* TaPd in P4/nmm, Pd-site Lu (LuPd), 1 out of 16: r²SCAN lattice constant a 3.299 Å, lattice constant c 6.132 Å, mean distance from the doped site to its 14 nearest neighbours 3.019 Å, change in volume per atom 1.767 %
* BaPt2GeBi in P2_1/m: r²SCAN lattice constant a 4.812 Å, lattice constant b 4.697 Å, lattice constant c 10.40 Å, density 11.43 g/cm³, mean distance to the nearest neighbour 2.727 Å, β of the conventional cell 90.73 °
* InMn2GaO6 in R3, Ga-site Pb (PbGa), 1 out of 4: r²SCAN lattice constant a 5.211 Å, lattice constant c 13.80 Å, mean distance from the doped site to its 6 nearest neighbours 2.433 Å, change in volume per atom 1.689 %
* Mg2Cu3P in P6_3/mmc: r²SCAN lattice constant a 4.977 Å, lattice constant c 7.734 Å